DFT results

TiMoAl6 (P4/mmm), -1.2% biaxial strain in the (001) plane by DFT-PBEsol -> lattice parameter a 3.745 Å, unit-cell edge length c 8.470 Å, calculated density 4.274 g/cm3, average nearest-neighbor distance 2.648 Å, distance from molybdenum to the closest atom in its first coordination shell 2.648 Å, distance from Mo to its farthest first-shell neighbor 2.836 Å
beta-Mg2P2O7 (C2/m) by LAK -> effective mass of electrons 0.46 m0
MnLi2F6 (P-31c, no. 163) by DFT-PBE -> largest on-site spin moment 2.690 μ_B
Ni2GeSi (Pmc2_1, no. 26) by SevenNet-l3i5 (machine-learned potential) -> heat of formation -0.4 eV per atom
Ga3Mo2 (P4/m, no. 83), on the lattice of Ta2Ga3 by DFT-r2SCAN -> density of states within about 0.2 eV of the Fermi energy 0.809 states/eV per atom
Fe3Pt2 (P4/mmm) by SevenNet-l3i5 (machine-learned potential) (remark: without LO-TO splitting) -> highest phonon wavenumber at q = 0 (without LO–TO splitting) 333 1/cm
GeSi7 (P-43m, no. 215), -2.25% biaxial strain in the (001) plane by GFN1-xTB (tight binding) -> atomic volume 22 Å^3/atom
Ni3Co3FePt (P4mm, no. 99) by PET-OMat-S (machine-learned potential) -> Hill-averaged shear modulus GH 84.55 GPa, VRH Young's modulus 220.3 GPa, elastic constant C11 251.7 GPa, elastic constant C12 164.6 GPa, elastic constant C13 147.6 GPa, elastic constant C33 256.4 GPa